DFT results

PdPtCu6 (space group Fm-3m), spin-orbit: if heavy by the bands' velocities (r2SCAN, with PBEsol's spin-orbit correction) → plasma energy in r2SCAN 6.18 eV
CuZn<sub>2</sub>GaS<sub>4</sub> (space group No. 17), (201) surface by r²SCAN (remark: may be polar) → surface energy 0.66 J/m2
Ag<sub>2</sub>BeSiO<sub>4</sub> (space group No. 82) by r²SCAN → formation energy -1.93 eV/atom
CoTaNb<sub>2</sub>O<sub>5</sub> (space group No. 38) by r2SCAN+U → shear modulus 98 GPa, Young's modulus 254 GPa